When LiMg$_{6}$Ga$_{3}$ (space group #186) is calculated with r²SCAN, from the optical spectrum, the free-carrier plasma energy is 3.88 eV.
We ran r²SCAN, from the optical spectrum on Sr$_{4}$La$_{5}$C$_{18}$ (space group #123) and found that its free-carrier plasma energy is 3.72 eV.
We ran r²SCAN, from the optical spectrum on Cu$_{7}$S$_{3}$Cl$_{4}$ (space group #146) and found that its free-carrier plasma energy is 2.06 eV.
We ran r²SCAN, from the optical spectrum on LuMgHf$_{2}$N$_{4}$ (space group #74) and found that its free-carrier plasma energy is 4.97 eV.